DFT results

At the PET-OMAD-S (machine-learned potential) level, trigonal B3Al3As2Sb4 (No. 156) shows an E_form of 0.32 eV atom⁻¹.
According to MS-B86bl, tetragonal PbCdSeTe (No. 129) (at 4 GPa) has a refractive index n (λ = 193 nm) of 1.269 and an Im(ñ) at 193 nm of 1.806.
According to r2SCAN meta-GGA, monoclinic SnZnMgO4 (No. 8) has a threshold energy for strong absorption (10 per micrometer) of 4.156 eV, a reflectance at 589 nm of 9.803 %, a refractive index n (λ = 589 nm) of 1.912, an Im(ñ) at 589 nm of 0.000 and an Im(ñ) at 193 nm of 0.475.
At the DFT (PBEsol) level, cubic LuLaO3 (No. 221) shows a cell volume per atom of 14.8 Å^3/atom.
At the optB88-vdW level, tetragonal Bi3Ba7N2 (No. 139) shows an electronic density of states near the Fermi level (within about 0.4 eV) of 0.604 states/eV per atom.
According to rVV10, triclinic C14H12F12I2N2 (No. 2) (remark: doubtful) has a harmonic mean of the directional hole effective masses of 4.771 mₑ.
According to DFT (PBEsol), monoclinic Bi4As3Se (No. 6) (remark: without LO-TO splitting) has a maximum zone-center phonon frequency (no LO-TO splitting) of 166 cm-1.
According to GAM, orthorhombic ordered Mg0.75Hg0.25Se0.5Te0.5 (No. 38) has a threshold energy for strong absorption (10 per micrometer) of 2.253 eV, a reflectance at 589 nm of 24.75 %, a refractive index n (λ = 589 nm) of 2.939, an Im(ñ) at 589 nm of 0.326, a refractive index n (λ = 193 nm) of 2.001 and an Im(ñ) at 193 nm of 2.138.
According to DFT (PBEsol), monoclinic ordered Cd0.625Mg0.375S0.875Te0.125 (No. 8) has a cell volume per atom of 25.0 Å^3/atom.
At the PET-OMat-S (machine-learned potential) level, tetragonal ZrCa2O4 (No. 139) shows a cell volume per atom of 14.7 Å^3/atom.
At the MACE-MPA-0 (machine-learned potential) level, Cu3AsS4 (P-43m) (+1% uniaxial strain along [001]) shows an E(ε) − E(0) of 0.209 meV/atom and a stress along the uniaxial loading direction (positive for tension) of 0.362 GPa.
At the GLLB-SC level, a freestanding sheet of MgCl2 (biaxial in-plane strain ε = +0.5%) shows an electron effective mass of 0.42 mₑ.